Computed values

Crystal  Space group  Functional  Modulus of rigidity [GPa]  Young's modulus (Y) [GPa]  experimental value
ZrNiSn (zirconium nickel tin)  P-62m  DFT (r2SCAN)  73  186  ZrNiSn (half-Heusler, F-43m): shear modulus 85 GPa (isotropic polycrystal, printed as c44, RUS), Young's modulus 241.1 GPa (polycrystal, nanoindentation)